Calculated properties

rev-vdW-DF2 run on a parallel bilayer of MoSi2N4 sliding from AbBcBbA BcCaCcB to AbBcBbA CaAbAaC stacking, at +4% biaxial strain, sites lettered from the bottom, anions in capitals (remark: the same calculation in r2SCAN+rVV10 missed its lab check) finished: width of a shear stacking boundary according to the Frenkel-Kontorova model = 6.19 nm
optB86b-vdW run on untwisted (0°) bilayer GaS under in-plane interlayer translation from AbbA BccB to AbbA CaaC, 1 GPa out-of-plane compression, bottom-to-top site notation, anions capitalized (remark: the same calculation in r2SCAN+rVV10 missed its lab check) finished: width of a shear stacking boundary according to the Frenkel-Kontorova model = 3.42 nm